DFT results

Calculations on the surface reaction RuO4* → RuO3* + O* on the (110) face of CsCl-type RuSi with mixed Ru–Si termination and 7.2 preadsorbed CH3 per nm² (A = 0.97 nm²) with optB88-vdW//rev-vdW-DF2 (remark: the same calculation in rev-vdW-DF2 missed its lab check on clean surfaces' barriers; the surface itself rearranges; no saddle, and the path may rise further) yield an E_max(proposed path) − E(gas-phase reactant) of -4.26 eV.

With rev-vdW-DF2, we obtain for the reaction AlH3(N(CH3)3)* → AlH3* + N(CH3)3* on Al/Sc-terminated Al3Sc(111) precovered with 3.0 (Cp) per nm² (A = 2.03 nm²) (remark: this method missed its lab check on clean surfaces' barriers; may include a further rebuilding of the surface; no saddle was found on the path) an E_max(proposed path) − E(gas-phase reactant) of -0.66 eV.

With RPBE//rev-vdW-DF2, we obtain for the elementary step Si2Cl6* → SiCl2SiCl3* + Cl* on the Si termination of TaSi2(10-12) at 15.7 nm⁻² F precoverage (A = 1.53 nm²) (remark: the layer has a lower arrangement that the search missed; the barrier may be far too high, as the path may not begin at the reactant's lowest pose; the surface itself rearranges; counts from the reactant's rearranged layer; the top may be too high, as its layer is in a higher form than the reactant's; the search may have missed a lower arrangement of the layer; may include a further rebuilding of the surface; no saddle was found on the path) an E_max(proposed path) − E(gas-phase reactant) of 2.90 eV and a change in peak energy of the proposed reaction pathway from the clean surface, both referenced to the gas phase of 1.75 eV.

Calculations on the reaction MoCp2Cl2* → MoCpCl2* + (Cp)* on Mo(110) precovered with 5.7 CH3 per nm² (A = 1.75 nm²) with RPBE//rev-vdW-DF2 (remark: any barrier to entering the layer is left out; no saddle, and the path may rise further) yield an E_max(proposed path) − E(gas-phase reactant) of 1.58 eV.

Calculations on the reaction Cl2* → 2 Cl* on Si-terminated NiSi2(111) with rev-vdW-DF2 (remark: this method missed its lab check; no saddle, as the path falls straight to the products; a reactant or product has no intact minimum) yield an E_max(proposed path) − E(gas-phase reactant) of -0.28 eV.

Calculations on the reaction Co(iPr-dad)2* → Co(iPr-dad)* + iPr-dad* on Co/Si-terminated CoSi(100) precovered with 2.6 CH3 per nm² (1.56 nm² cell, iPr-dad: 1,4-diisopropyl-1,4-diazabutadiene) with rev-vdW-DF2 (remark: this method missed its lab check on clean surfaces' barriers; any barrier to entering the layer is left out; no saddle, and the path may rise further) yield an E_max(proposed path) − E(gas-phase reactant) of -0.03 eV.

Calculations on the NiSi(010) surface step SiClI3(ad) → SiClI2(ad) + I(ad) (Ni/Si-terminated, cell edges b < a < c) with r²SCAN+rVV10//rev-vdW-DF2 (remark: the same calculation in rev-vdW-DF2 missed its lab check; it probably has a faster way to split; no saddle, as the path falls straight to the products; a reactant or product has no intact minimum) yield an E_max(proposed path) − E(gas-phase reactant) of -1.44 eV.